First-principles data

| Formula | Symmetry | Method | ε$_{2}$^inter(0.5 eV) | ε$_{2}$^inter(0.75 eV) | ε$_{2}$^inter(1 eV) | ε$_{2}$^inter(1.25 eV) | ε$_{2}$^inter(1.5 eV) | ε$_{2}$^inter(2 eV) |
|---|---|---|---|---|---|---|---|---|
| HfZr$_{2}$Ni$_{2}$AuZn$_{3}$ | No. 38 | r2SCAN | 80 | 33 | 22 | 17 | 22 | 34 |